First-principles data

* 3R-MoS2, -1.5% (0001) biaxial strain: PBE+D3(BJ) energy relative to the unstrained cell 7.365 meV/atom, mean in-plane stress, positive in tension -4.472 GPa
* BaSrTi2O6 (Fm-3m), +2.4% biaxial strain in the (001) plane, other dimensions held: rigid-ion Morse (force field) energy relative to the unstrained cell 15.14 meV/atom, mean in-plane stress, positive in tension 7.594 GPa
* Zr2Co2In (P4/mbm), -1.5% uniaxial strain along [100]: PBEsol energy relative to the unstrained cell 1.460 meV/atom, uniaxial stress, positive in tension -2.017 GPa
* Pb4SnS4Se (R3m), -2.4% biaxial strain in the (11-20) plane: SevenNet-l3i5 (machine-learned potential) energy relative to the unstrained cell 8.799 meV/atom, mean in-plane stress, positive in tension -2.221 GPa
* MoGeSi (I4mm), under uniaxial strain of +1.5% in the [001] direction, other dimensions fixed: MACE-MPA-0 (machine-learned potential) energy relative to the unstrained cell 3.646 meV/atom, uniaxial stress, positive in tension 5.261 GPa
* AcN (P6_3mc), +0.75% (0001) biaxial strain: PET-OMat-S (machine-learned potential) energy relative to the unstrained cell 0.644 meV/atom, mean in-plane stress, positive in tension 0.550 GPa
* AlInMnNi (P4/mmm), +1% (001) biaxial strain: MACE-MPA-0 (machine-learned potential) energy relative to the unstrained cell 0.850 meV/atom, mean in-plane stress, positive in tension 0.921 GPa
* NiAs-type BaO (P6_3/mmc), (0001) biaxial strain, ε_∥ = +1%, ε_⊥ = 0: MACE-MPA-0 (machine-learned potential) energy relative to the unstrained cell 2.229 meV/atom, mean in-plane stress, positive in tension 1.631 GPa